DFT-HSE06 predicts that Ti₂AgAu [P2/m, no. 10] (2 + 2 superlattice) has a net magnetic moment of 0.72 μB per atom.

DFT-r2SCAN gives V₂Cr₂GaSnC₂ [P-3m1, no. 164] (2 + 2 superlattice) a net magnetic moment of 0.57 μB per atom.

AM05 predicts that Zn₂VSe₂S₂ [P-4, no. 81] (2 + 2 superlattice) has a net magnetic moment of 0.14 μB per atom.

PBEsol+SOC gives FePdNi₄ [P-3m1, no. 164] (1 + 1 superlattice) a net magnetic moment of 0.89 μB per atom.

PBEsol+SOC predicts that CoAlGe [P4/nmm, no. 129] has a net magnetic moment of 0.13 μB per atom.

rSCAN gives Sc₂Ti₂GaGe [P4mm, no. 99] (1 + 1 superlattice) a net magnetic moment of 0.26 μB per atom.

DFT-HSE06 predicts that MgCoNiIn [F-43m] has a net magnetic moment of 0.41 μB per atom.

DFT-PBEsol gives MnNbCo₄ [F-43m, no. 216] (1 + 1 superlattice) a net magnetic moment of 1.19 μB per atom.

SOGGA11 gives WPt₂Co [Cmcm, no. 63] a net magnetic moment of 0.09 μB per atom.

DFT-r2SCAN predicts that NbRuCoAl [F-43m, no. 216] has a net magnetic moment of 0.25 μB per atom.

DFT-HSE06 gives Ta₃FeNi [Cmme, no. 67] (2 + 2 superlattice) a net magnetic moment of 0.35 μB per atom.

MVS predicts that CeAgGe [P6₃mc, no. 186] (remark: doubtful: the cells may be in different spin or electronic states, so their differences needn't come from the stated change) has a net magnetic moment of 0.33 μB per atom.

DFT-r2SCAN gives Hf₂Zr₂MnFe₃ [P4/mmm, no. 123] (4 + 4 superlattice) a net magnetic moment of 0.58 μB per atom.

DFT-HSE06 predicts that VWO4 [Pmn21] (2 + 2 superlattice) has a net magnetic moment of 0.35 μB per atom.

DFT-r2SCAN predicts that Mn2Co4AlGe [P4/mmm] (1 + 1 superlattice) has a net magnetic moment of 1.15 μB per atom.

HSE12 gives Pt₂Pd₂Fe₃Co₃ [Pmm2, no. 25] (1 + 1 superlattice) a net magnetic moment of 1.76 μB per atom.